Computed values

We ran HSE on ScSbSeTe2 in P2_1/m (-4.5% biaxial strain in the (001) plane, other dimensions held) and found that its computed direct gap Eg,dir is 1.266 eV.
We ran GGA-PBEsol on YAlN2 in P3m1 and found that its computed direct gap Eg,dir is 2.389 eV.
When defect chalcopyrite zinc gallium telluride is calculated with HSE06@PBE, the computed direct gap Eg,dir is 1.856 eV. Experiment gives it a band gap of 1.35 eV (defect chalcopyrite, 298 K, structure uncertain).
When TiSiC2 in P3m1 (+0.5% uniaxial strain along [0001]) is calculated with GGA-PBE, the computed direct gap Eg,dir is 1.115 eV.